Calculated properties

orthorhombic Au5Si3 (Imm2, no. 44)
functional: a learned potential
height above the crystal of the lowest other structure that a search finds, as a learned potential, and not DFT, relaxes both: -125 meV per atom